Computed values

Compound, Symmetry, Theory, Remark, E_form [eV/atom]
Ag1 Cu1 Zr4, No. 123, OFR2, -, -0.12
YPdLi4, F-43m, r²SCAN, -, -0.07
Ga4 Ta3, No. 71, r²SCAN, -, -0.10
Al2 Ir1, No. 12, LDA, doubtful: it includes the strain energy of another functional's geometry, -0.56
Al6 As3 P2 Sb1, No. 156, HSE06, doubtful: it includes the strain energy of another functional's geometry, -0.56
Ag1 In1 Sn1 Te4, No. 82, r2SCAN+SOC, -, -0.29
Fe1 Ge1 Zr2, No. 11, r2SCAN+rVV10, -, -0.44
Al1 C2 N2 Nb3, No. 156, GGA-PBEsol, -, -0.46
As2 O8 Sr1 Zr1, No. 12, optB88-vdW, doubtful: it includes the strain energy of another functional's geometry, -2.36
In4 La1 Y1, No. 216, PET-OMAD-S (machine-learned potential), -, -0.46
Ca2 La1 Nb1 O6, No. 148, GGA-PBEsol, -, -3.09
C1 Ti3, No. 71, r²SCAN, -, -0.53
ScAg5Si, P4/mmm, GGA-PBEsol, -, 0.00
Ni2 Ru1 W1, No. 123, r²SCAN, -, -0.01
Bi2 N1 O1 Sc4 Zr2, No. 139, rMS-RPBEl, -, -1.02
Al1 In4 P5, No. 82, r2SCAN+D3(BJ)+SOC, doubtful: it includes the strain energy of another functional's geometry, -0.43
Ca2 Cr1 O4, No. 139, GGA-PBEsol, -, -2.65
Mg1 Ni2 Ta1, No. 225, r2SCAN+rVV10, doubtful: it includes the strain energy of another functional's geometry, -0.14
Sc4Se3SCl4, Fmm2, rVV10, -, -2.03
Pb2Ge3C, Imm2, AM05, -, 0.52
Cu3 K1 S1 Se1, No. 156, LDA, -, -0.43
Ru1 Si2 Zr2, No. 127, mBEEF, -, -0.92
Cd1 Mg2 S5 Zn2, No. 119, PET-MAD-S 1.6+D3(BJ) (machine-learned potential), -, -1.27
Al1 Cs1 Se2, No. 15, GGA-PBEsol, -, -1.17
I5 Li2 Rb3, No. 71, MACE-MPA-0 (machine-learned potential), -, -1.49
Ag2FePbS4, Fmm2, rev-vdW-DF2, doubtful: it includes the strain energy of another functional's geometry, -0.27
Au1 S2 Sc1, No. 156, RPA@r2SCAN, -, -1.26
Ga1 O4 Sb1, No. 14, GAM, doubtful: it includes the strain energy of another functional's geometry, -1.47
Cd1 Hf1 In2 O6, No. 146, rMS-RPBEl, -, -1.85
Cs6 O1 Po2, No. 164, r2SCAN+D3(BJ), -, -1.20
Cu1 La1 Y4, No. 123, HSE06, -, -0.04
Ga1 Ni2 Y2, No. 71, HSE06, doubtful: it includes the strain energy of another functional's geometry, -0.59